Calculations on strontium tantalum oxynitride in C2221 with r²SCAN yield a Sr-site Vzz of 3.25 ×10²¹ V/m², an asymmetry parameter of the electric field gradient at Sr of 0.37, a magnitude of e²qQ/h at the Sr site of 24.0 MHz, a highest nuclear quadrupole resonance frequency of strontium of 3.95 MHz, a Ta-site Vzz of 13.8 ×10²¹ V/m² and an asymmetry parameter of the electric field gradient at Ta of 0.38. Calculations on Ba2CoTiO6 in C2/m with r2SCAN+U yield a mh* along b of 3.8 m₀, a mh* (4° from a) of 4.6 m₀ and a hole effective mass at 4° from the c* axis of 7.1 m₀. Calculations on the 119Sn Mössbauer resonance in BaAg2InSn in Imm2 with r²SCAN yield a Sn isomer shift relative to CaSnO3 or SnO2 of 1.98 mm/s, a quadrupole splitting (QS) at the Sn site of -0.52 mm/s, a Sn-site Vzz of 6.00 ×10²¹ V/m² and an asymmetry parameter of the electric field gradient at Sn of 0.49. With r²SCAN, we obtain for RbBiF4 in Pmmn a volume of 18.2 Å³/atom. With r²SCAN, we obtain for LaAgAl3 in Cmcm a bare Drude plasma energy of 4.30 eV, a smallest principal value of unscreened ħω_p of 3.90 eV, a lowest volume plasmon energy Ep of 12.89 eV, a plasmonic FOM (−Re ε/Im ε) at 633 nm of 0.09, an absorptance averaged over the solar spectrum in the opaque limit of 40 % and a daylight transmittance of a 10 nm film of 22 %. Calculations on Cs2BaCu2Cl6 in C2/m with r2SCAN+rVV10 yield a per-atom electron population of the occupied Cl(3p) states of 5.7 and a centre of gravity of the occupied Cl 3p states with respect to the top of the valence band of -3.57 eV. Calculations on LuBi3O4Cl4 in Amm2 with r2SCAN shifted to the HSE06 gap + SOC yield a n∞ of 2.29, a high-frequency dielectric constant ε∞ of 5.25, a real part of the complex refractive index at 589 nm of 2.38, a double refraction at long wavelengths of 0.163, a birefringence (λ = 589 nm) of 0.185 and an Abbe number of 19. Calculations on LiH2SeI in Pmma with HSE06 yield a calculated VBM–CBM gap of 4.26 eV.